Task: estimate the a dielectric-dependent hybrid + spin-orbit coupling result for a β-In0.5Al1.5O3/β-Ga1.5Al0.5O3 heterostructure, (−201) orientation, at the in-plane lattice constant of β-Ga2O3 (remark: this method failed a lab check: barrier for holes).
Answer: valence band offset (first layer relative to the second layer) -0.066 eV

Q: What does a dielectric-dependent hybrid + spin-orbit coupling give for a Ba0.5Ca0.5Hf0.75Sn0.25O3/Pb0.5Ba0.5ZrO3 heterostructure, (001) orientation, at the in-plane lattice constant of SrHfO3?
A: The valence band offset (first layer relative to the second layer) is -1.176 eV, the calculated band gap of the first layer is 6.453 eV and the calculated band gap of the second layer is 4.185 eV.

Q: What does a dielectric-dependent hybrid + spin-orbit coupling give for a BiScO3/LaIn0.5Al0.5O3 heterostructure, (001) orientation, at the in-plane lattice constant of PrScO3?
A: The valence band offset (first layer relative to the second layer) is 1.052 eV, the calculated band gap of the first layer is 3.480 eV and the calculated band gap of the second layer is 6.033 eV.

Task: estimate the a dielectric-dependent hybrid + spin-orbit coupling result for LaScO3/AgTa0.25Sb0.75O3 on KTaO3(001).
Answer: valence band offset (first layer relative to the second layer) -0.516 eV, calculated band gap of the first layer 6.200 eV and calculated band gap of the second layer 1.882 eV

Task: estimate the a dielectric-dependent hybrid + spin-orbit coupling result for PbTiO3/BiScO3 on PbTiO3(001).
Answer: valence band offset (first layer relative to the second layer) 0.007 eV, calculated band gap of the first layer 2.467 eV and calculated band gap of the second layer 3.612 eV

Task: estimate the HSE06 + spin-orbit coupling result for Zn0.9375Cd0.0625S0.375Te0.625/AlAs0.6875Sb0.3125 on InP(110).
Answer: valence band offset (first layer relative to the second layer) -0.367 eV, calculated band gap of the first layer 1.760 eV and calculated band gap of the second layer 1.586 eV

Q: What does a dielectric-dependent hybrid + spin-orbit coupling give for a β-Al0.75In0.5Ga0.75O3/β-Ga1.75Al0.25O3 heterostructure, (001) orientation, at the in-plane lattice constant of β-Al0.75In0.5Ga0.75O3 (remark: this method failed a lab check: barrier for holes)?
A: The valence band offset (first layer relative to the second layer) is -0.008 eV.

Q: What does a dielectric-dependent hybrid + spin-orbit coupling give for a Na0.5K0.5SbO3/Pb0.5Ca0.5TiO3 heterostructure, (001) orientation, at the in-plane lattice constant of Pb0.5Ca0.5TiO3?
A: The valence band offset (first layer relative to the second layer) is -2.221 eV, the calculated band gap of the first layer is 2.727 eV and the calculated band gap of the second layer is 2.221 eV.

Task: estimate the a dielectric-dependent hybrid + spin-orbit coupling result for a SrHfO3/Y0.5Bi0.5Sc0.25In0.75O3 heterostructure, (001) orientation, at the in-plane lattice constant of PbHf0.75Ti0.25O3.
Answer: valence band offset (first layer relative to the second layer) -1.287 eV, calculated band gap of the first layer 6.412 eV and calculated band gap of the second layer 4.150 eV

Task: estimate the HSE06 + spin-orbit coupling result for a Ge/AlP0.75As0.25 heterostructure, (110) orientation, at the in-plane lattice constant of Ge.
Answer: valence band offset (first layer relative to the second layer) 1.477 eV, calculated band gap of the first layer 0.716 eV and calculated band gap of the second layer 1.984 eV

Task: estimate the HSE06 + spin-orbit coupling result for GaN/In0.1875Al0.1875Ga0.625N on GaN(10−10) (remark: this method failed a lab check: barrier for holes).
Answer: valence band offset (first layer relative to the second layer) 0.006 eV

Q: What does a dielectric-dependent hybrid + spin-orbit coupling give for a Pb0.5Sr0.5ZrO3/BaSn0.25Hf0.75O3 heterostructure, (001) orientation, at the in-plane lattice constant of LaScO3?
A: The valence band offset (first layer relative to the second layer) is 1.402 eV, the calculated band gap of the first layer is 4.166 eV and the calculated band gap of the second layer is 6.331 eV.